{"compound": "K2PtCl6-type Cs₂RhCl₆", "method": "r2SCAN+rVV10 shifted to the HSE06 gap", "refractive index at long wavelengths": 2.11, "electronic permittivity": 4.43, "refractive index at 589 nm": 1.88, "onset of direct absorption at 1 per μm [eV]": 1.59, "calculated onset above band gap [eV]": 0.14, "onset of direct absorption at 10 per μm [eV]": 1.62}
{"compound": "SeS", "space_group": "P1", "method": "r2SCAN+rVV10", "rms displacement along one axis at 298 K (Se) [Å]": 0.141, "rms displacement along one axis at 298 K (S) [Å]": 0.145}
{"compound": "CuTiPSe5", "space_group": "P-1", "system": "interstitial Se, in the growth that favours it most", "method": "r2SCAN+rVV10 with HSE06 band edges", "formation energy with Fermi level at valence band top (charge -2) [eV]": 3.00}
{"compound": "LiAuBr4", "space_group": "P21/c", "method": "r2SCAN+rVV10", "field gradient Vzz (Au) [×10²¹ V/m²]": -3.07, "field gradient's asymmetry (Au)": 0.62}
{"compound": "tetragonal Sr₂Ir₃AuGa₄", "space_group": "P4̄m2", "system": "Mössbauer hyperfine parameters of 197Au", "method": "r2SCAN", "quadrupole splitting (Au) [mm/s]": 2.66, "field gradient Vzz (Au) [×10²¹ V/m²]": 25.1, "field gradient's asymmetry (Au)": 0.00}
{"compound": "hexagonal CaRh₆P₄", "space_group": "P6̄m2", "method": "r2SCAN", "shear modulus [GPa]": 53.5, "Young's modulus [GPa]": 148, "universal anisotropy index": 2.4}
{"compound": "orthorhombic Y₃AlO₆", "space_group": "Cmc2₁", "system": "Yᵢ", "method": "HSE06", "transition level below conduction band (0/-1) [eV]": 0.64}
{"compound": "FePO4·H2O", "space_group": "C2/c", "method": "r2SCAN+U", "rms displacement along one axis at 0 K (Fe) [Å]": 0.041, "rms displacement along one axis at 0 K (H) [Å]": 0.125, "rms displacement along one axis at 0 K (P) [Å]": 0.040, "rms displacement along one axis at 0 K (O) [Å]": 0.059}
{"compound": "orthorhombic HfMnIr₂", "space_group": "Pmmm", "system": "Mössbauer hyperfine parameters of 193Ir", "method": "r2SCAN", "quadrupole splitting (Ir) [mm/s]": 2.03, "field gradient Vzz (Ir) [×10²¹ V/m²]": 11.5, "field gradient's asymmetry (Ir)": 0.96}
{"compound": "trigonal CsK₂Ho(PO₄)₂", "space_group": "P3̄m1", "system": "Zr_Ho, in the growth limit that most favours this defect", "method": "r2SCAN with HSE06 band edges", "formation energy with Fermi level in mid gap [eV]": -0.26}
{"compound": "monoclinic La₇IrPt₄", "space_group": "Cm", "method": "r2SCAN", "field gradient Vzz (Ir) [×10²¹ V/m²]": -2.19, "field gradient's asymmetry (Ir)": 0.39, "quadrupole coupling size (Ir) [MHz]": 43.2, "highest NQR line (Ir) [MHz]": 22.1}
{"compound": "monoclinic Tl₃La₂HoTe₆", "space_group": "C2/m", "method": "HSE06", "remark": "4f levels left out", "calculated band gap with spin-orbit coupling [eV]": 1.09, "calculated least direct gap with spin-orbit coupling [eV]": 1.67}